According to r2SCAN, Cu2Ga2Te3S (space group C2) has a ρ of 5.68 g cm⁻³, an energy above the convex hull of competing phases of 31 meV per atom and an energy of cohesion of 3.31 eV atom⁻¹.